First-principles data

OH-terminated α-cristobalite SiO<sub>2</sub>(101) with 4.9 single Si-OH groups per nm², band of the O-H stretch of weakly hydrogen-bonded OH bonded to Si (one mode per cell) at the reacting site before the step La-O-H* + Hf(NMe2)4 → La-O-Hf(NMe2)3* + HNMe2 (earlier: LaCp3 binds at O-H and loses Cp as CpH, then H2O replaces the grafted group's Cp with OH, releasing CpH (twice)), simulation cell of 1.6 nm²; r²SCAN+rVV10 (remark: other bonds also changed, which the equation doesn't show); mean length of the stretching bonds: 0.964 Å; Cartesian force constant between the bond's two atoms (along the bond): 48.9 eV/Å²; hydrogen-bond length from H to O: 2.51 Å